Computed values

According to PBEsol, the Ni-Co-Pt compound Ni5Co2Pt4 [Cm, No. 8] (in the unit cell of Ni5Co2Cu4) has a density of states within about 0.4 eV of the Fermi energy of 1.228 states/eV per atom, a spin polarisation of the electronic states near the Fermi level of -38.20 % and a maximum site-projected spin moment of 1.688 Bohr magnetons.